Compound; System; Method; Remark; Result
aqueous cleavage of the Si-Si bond of SiH(NH2)2-SiH3 (a cluster model of silicon-rich nitride) by F⁻; 3 added explicit waters, c(etchant) = 1 mol/L, along the associative path; ωB97M-V/SMD//B3LYP-D4; "this method missed its lab check; the change with temperature is unreliable"; "Gibbs energy of activation at 80 °C taken as the largest increase from the reactants or any preceding minimum 67.4 kJ mol⁻¹; log10 of the Eyring rate constant per bond (s⁻¹) at 80 °C and 1 M etchant 2.9"
AlN(0001), with three F for every four top Al atoms; recoil ejection of AlF from the surface, kick along the outward normal to the group AlF as a whole, which has 3 Al-N bonds to the surface and whose Al lies 1.67 Å below the highest atom, 1.00 nm² cell at 0 K; PBEsol on r2SCAN geometries; not checked against measurements; unrelaxed binding energy of AlF (cost of removal as a neutral unit, all atoms fixed) 9.31 eV